| formula | case | theory | remark | result |
|---|---|---|---|---|
| gas-phase pre-insertion complex of SiCl(CH3)3 and SiH2 leading to CH3SiH2SiCl(CH3)CH3 | in the singlet electronic state | ωB97X-D3(BJ) | - | molar entropy at 298 K and 1 bar referenced to the isolated reactants -125.0 J/(mol K); length of the additional Cl-Si bond between the two reactants 2.47 Å; Mayer bond order of the additional Cl–Si bond between the two reactants 0.44; Σq_Hirshfeld (atoms of reactant 1) 0.24 e |
| reactant complex of the gas-phase reaction Hf(CH3O)3Cp + B(OH)(OSiH3)2 → Hf(OB(OSiH3)2)(CH3O)3 + CpH | singlet; second reactant: a molecular model of boron's hydroxyl; surface modeled: silica | ωB97X-D3(BJ) | - | molar entropy at 298 K and 1 bar referenced to the isolated reactants -223.4 J/(mol K); length of the additional O-B bond between the two reactants 1.52 Å; Mayer bond order of the additional O–B bond between the two reactants 0.73; Σq_Hirshfeld (atoms of reactant 1) 0.24 e |
| intermediate in the gas-phase protonolysis reaction TaCl5 + N2H4 → Ta(NH2NH)Cl4 + HCl | singlet PES, new Ta–N bond alongside the initial H–N bond, without any other reacting bonds | ωB97X-D3(BJ) | - | molar entropy at 298 K and 1 bar referenced to the isolated reactants -163.7 J/(mol K); length of the additional Cl-H bond between the two reactants 1.95 Å; Mayer bond order of the additional Cl–H bond between the two reactants 0.29; Σq_Hirshfeld (atoms of reactant 1) -0.34 e |
| product complex for SiCl3(CH2CH2CH3) + Si(O)(OSiH3)3 → SiCl3(CH2CHCH3) + Si(OH)(OSiH3)3 in the gas phase | doublet; second reactant: a molecular model of a non-bridging oxygen, which is an Si-O radical; surface modeled: silica | ωB97X-D3(BJ) | - | molar entropy at 298 K and 1 bar referenced to the isolated reactants -193.6 J/(mol K); Σq_Hirshfeld (atoms of reactant 1) 0.27 e; net spin population on the first reactant fragment 1.00 |
| intermediate in the gas-phase ligand-exchange reaction NiCl2 + Al(CH3)3 → Ni(CH3)Cl + Al(CH3)2Cl | 2S + 1 = 3, old and new bonds coexisting | ωB97X-D3(BJ) (ωB97X-V for some structures) | - | molar entropy at 298 K and 1 bar referenced to the isolated reactants -160.6 J/(mol K) |
| reactant complex (RC) of the oxidative addition Ru(CO)3(g) + HI(g) → RuHI(CO)3(g) | in the singlet electronic state | ωB97X-D3(BJ) | - | molar entropy at 298 K and 1 bar referenced to the isolated reactants -135.8 J/(mol K); Σq_Hirshfeld (atoms of reactant 1) -0.23 e |
| intermediate of the gas-phase protolysis Pt(CH3)3Cp + HCl → Pt(CH3)2CpCl + CH4 | singlet PES, new H–C bond alongside the initial Pt–C bond, without any other reacting bonds | ωB97X-D3(BJ) | - | molar entropy at 298 K and 1 bar referenced to the isolated reactants -143.5 J/(mol K); length of the additional Pt-H bond between the two reactants 1.90 Å; Mayer bond order of the additional Pt–H bond between the two reactants 0.18; Σq_Hirshfeld (atoms of reactant 1) 0.60 e |
| gas-phase pre-insertion complex of TaBr5 and SiH2 leading to Ta(SiH2Br)Br4 | in the singlet electronic state | ωB97X-D3(BJ) | - | molar entropy at 298 K and 1 bar referenced to the isolated reactants -149.8 J/(mol K); length of the additional Ta-H bond between the two reactants 1.94 Å; Mayer bond order of the additional Ta–H bond between the two reactants 0.40; Σq_Hirshfeld (atoms of reactant 1) 0.07 e |
| reactant complex of the gas-phase protolysis Ir(EtCp)(cod) + HI → Ir(cod)I + EtCpH | singlet; EtCpH: 1-ethylcyclopentadiene, cod: 1,5-cyclooctadiene | ωB97X-D3(BJ) | - | molar entropy at 298 K and 1 bar referenced to the isolated reactants -146.4 J/(mol K); Σq_Hirshfeld (atoms of reactant 1) 0.04 e |
| reactant complex of the gas-phase abstraction Ru(cymene)(chd) + H → Ru(cyclo[CH2CHCHCHCHCH])(cymene) + H2 | doublet; chd: 1,3-cyclohexadiene, cymene: p-cymene | ωB97X-D3(BJ) | - | molar entropy at 298 K and 1 bar referenced to the isolated reactants -94.6 J/(mol K); length of the additional Ru-H bond between the two reactants 1.62 Å; Mayer bond order of the additional Ru–H bond between the two reactants 0.83; Σq_Hirshfeld (atoms of reactant 1) 0.10 e; net spin population on the first reactant fragment 0.91 |
| prereactive complex in the gas-phase abstraction reaction of TaF5 with CH3 forming TaF4 and CH3F | total electron spin 1/2 | ωB97X-D3(BJ) | - | molar entropy at 298 K and 1 bar referenced to the isolated reactants -121.0 J/(mol K); length of the additional Ta-C bond between the two reactants 2.74 Å; Mayer bond order of the additional Ta–C bond between the two reactants 0.33; Σq_Hirshfeld (atoms of reactant 1) -0.17 e; net spin population on the first reactant fragment 0.18 |
| reactant complex (RC) of the oxidative addition Ru(CO)3(g) + CH3CH2I(g) → Ru(C2H5)I(CO)3(g) | in the singlet electronic state | ωB97X-D3(BJ) | - | molar entropy at 298 K and 1 bar referenced to the isolated reactants -169.9 J/(mol K); Σq_Hirshfeld (atoms of reactant 1) -0.25 e |
| entrance-channel complex of the gas-phase MoCl5 + Si(NH2)(OSiH3)3 → Mo(NH2)Cl4 + SiCl(OSiH3)3 reaction | doublet; second reactant: a molecular model of an amino group on oxide; surface modeled: silicon oxynitride | ωB97X-D3(BJ) | - | molar entropy at 298 K and 1 bar referenced to the isolated reactants -218.1 J/(mol K); Σq_Hirshfeld (atoms of reactant 1) -0.07 e; net spin population on the first reactant fragment 0.98 |
| gas-phase SiCl(CH3)3···BH3 adduct formed prior to ligand exchange to SiHCl(CH3)2 and BH2CH3 | in the singlet electronic state | ωB97X-D3(BJ) | - | molar entropy at 298 K and 1 bar referenced to the isolated reactants -117.2 J/(mol K); length of the additional Cl-B bond between the two reactants 2.23 Å; Mayer bond order of the additional Cl–B bond between the two reactants 0.42; Σq_Hirshfeld (atoms of reactant 1) 0.27 e |
| gas-phase MoOCl3···SiH(CH3)3 adduct formed prior to ligand exchange to MoH(O)Cl2 and SiCl(CH3)3 | total electron spin 1/2 | ωB97X-D3(BJ) | - | molar entropy at 298 K and 1 bar referenced to the isolated reactants -172.7 J/(mol K); length of the additional Mo-Si bond between the two reactants 3.25 Å; Mayer bond order of the additional Mo–Si bond between the two reactants 0.16; Σq_Hirshfeld (atoms of reactant 1) -0.17 e; net spin population on the first reactant fragment 0.99 |
| reactant complex of the gas-phase protolysis Ni(acac)2 + N2H4 → Ni(NH2NH)(acac) + Hacac | triplet; Hacac: acetylacetone (enol), acac: acetylacetonate | ωB97X-D3(BJ) | a ground state's spin is unsure | molar entropy at 298 K and 1 bar referenced to the isolated reactants -159.3 J/(mol K) |